Calculated properties

- bare Ru(0001), reaction C4H7O2* + H2 → nPrCOOH + H* at a full inhibitor layer of butanoic acid (bound by nPrCOOH → C4H7O2* + ½ H2; 6.3 per nm²), 1.57 nm² cell, gas at 10 Pa: transition-state theory on rev-vdW-DF2//r2SCAN+rVV10 (remark: r2SCAN+rVV10 missed its lab check on layers' densities and losses) log10 of the net rate per site in s⁻¹ at 150 °C, ignoring competing reactions -6.1, log10 of the net rate per site in s⁻¹ at 250 °C, ignoring competing reactions -3.2, log10 of the net rate per site in s⁻¹ at 350 °C, ignoring competing reactions -2.1, log10 of the net rate per site in s⁻¹ at 450 °C, ignoring competing reactions -1.4
- a-HfO2 with a surface OH coverage of 6.7 per nm², reaction HfCl4 → HfCl3* + Cl* at a full inhibitor layer of dichlorodimethylsilane (bound by SiMe2Cl2 + H* → SiC2H6Cl* + HCl; 3.3 per nm²), less one molecule per cell,, 1.19 nm² supercell, gas pressure 10 Pa: transition-state theory on rev-vdW-DF2//r2SCAN+rVV10 (remark: not checked against measurements; an unconfirmed saddle; one patch of a glass that a learned potential made; the product can fall back, so it assumes a further step that takes 1 s; with estimated vibrations) log10 of the net rate per site in s⁻¹ at 150 °C, ignoring competing reactions -7.9, log10 of the net rate per site in s⁻¹ at 250 °C, ignoring competing reactions -8.8, log10 of the net rate per site in s⁻¹ at 350 °C, ignoring competing reactions -9.6
- SiO2(101) (α-cristobalite, NH2 coverage 4.9 nm⁻²), reaction Mo(CO)6 → MoC6O6(NH2)* (in which the surface's Si-N bond parts, with what it took from the surface in brackets), 1.63 nm² supercell, gas pressure 10 Pa: transition-state theory on r2SCAN+rVV10 (remark: this method missed its lab check on sticking probabilities; the product can fall back, so it assumes a further step that takes 1 s; the slab has a lower form; the surface is metastable, as it has a lower form; with estimated vibrations) log10 of the net rate per site in s⁻¹ at 150 °C, ignoring competing reactions -12.9, log10 of the net rate per site in s⁻¹ at 250 °C, ignoring competing reactions -10.4, log10 of the net rate per site in s⁻¹ at 350 °C, ignoring competing reactions -9.7, log10 of the net rate per site in s⁻¹ at 450 °C, ignoring competing reactions -10.2
- bare (100) face of TiN, reaction MoO2Cl2 → MoO2Cl2* (between the inhibitors) at a full inhibitor layer of 2,2,6,6-tetramethyl-3,5-heptanedione (enol) (bound by Hthd → C11H19O2* + ½ H2; 1.7 per nm²), 1.78 nm² supercell, gas pressure 10 Pa: transition-state theory on r2SCAN+rVV10 (remark: not checked against measurements; from a constrained structure, not a true saddle; its electronic state is in doubt; the adsorbed precursor is ionized, so this holds only at about one per cell; the top may be a constrained point on the way into the layer; with estimated vibrations) log10 of the net rate per site in s⁻¹ at 250 °C, ignoring competing reactions 4.2, log10 of the net rate per site in s⁻¹ at 400 °C, ignoring competing reactions 4.2, log10 of the net rate per site in s⁻¹ at 550 °C, ignoring competing reactions 4.1